First-principles data

We ran r2SCAN meta-GGA on Hf₃B₂O [P3m1] and found that its enthalpy of formation is -1.39 eV atom⁻¹.
When Rb₄NaLu₃Ta₂O₁₂ [C2] is calculated with r2SCANh, the enthalpy of formation is -2.94 eV atom⁻¹.